* otherwise H-covered Si(110), reaction BH2* + H* → BH* + H2(g) (elimination from an adsorbed fragment; the group's H leaves with the other site's H, and its B atom bonds to that site) at two bonded surface atoms (Si-BH2 and Si-H), 1.25 nm² cell: r2SCAN+rVV10 (remark: its k-points omit Γ, so the gap may be too wide) calculated E_gap (thin slab, incl. surface states, before reaction) 1.84 eV, calculated thin-slab band gap with surface states for the product surface after any gaseous product has desorbed 1.55 eV
* β-phase Si₃N₄(0001) at coverages of 6.0 NH₂ nm⁻² and 6.0 NH nm⁻², reaction N-SiH2Cl* + NH2 → N-SiHCl* + NH3 (hydrogen abstraction by a radical; following N-H* + SiH2Cl2 → N-SiH2Cl* + HCl; the grafted Si is bonded to one NH of the surface), simulation cell of area 1.50 nm²: HSE06-D3(BJ)//r2SCAN+rVV10 calculated E_gap (thin slab, incl. surface states, before reaction) 4.44 eV, E_HOMO − E_vac of the slab before the reaction step -5.32 eV, energy of the slab's lowest unoccupied state relative to the vacuum level before reaction -0.88 eV, calculated band gap of the thin slab at the transition state (surface states included) 2.14 eV, calculated thin-slab band gap with surface states for the product surface after any gaseous product has desorbed 2.82 eV, slab HOMO energy vs. vacuum after reaction (any gas-phase product removed) -5.37 eV
* amorphous SiO2 with 4.1 OH per nm², etch step (*O)2SiF2 + NH3(g) → (*O)SiF2(NH2) + *OH (NH3 breaking the Si-O back bond; once the site has reacted with 1 HF), at the Si that starts bonded to F at 1.57, F at 1.58, O at 1.59 and O at 1.61 Å, whose 1.59 Å bond breaks, 1.45 nm² cell: HSE06-D3(BJ)//r2SCAN+rVV10 (remark: one patch of a glass that a learned potential made; one site of one small amorphous model; other bonds change too; the saddle covers only part of the step; the surface is metastable, as it has a lower form) calculated thin-slab band gap including surface states at the transition state 6.46 eV
* F-covered Ge(111) with one adatom bound to each topmost Ge, etch step (*Ge)2GeF2 + HF(g) → (*Ge)GeF3 + *GeH (HF breaking the Ge-Ge back bond; once the site has reacted with 1 F2), in-plane cell area of 1.25 nm²: HSE06-D3(BJ)//r2SCAN+rVV10 (remark: an adsorbed atom starts beneath the surface; its k-points omit Γ, so the gap may be too wide; other bonds change too) calculated thin-slab band gap including surface states at the transition state 1.43 eV, calculated thin-slab energy gap with the products still on the surface, taking surface states into account 1.84 eV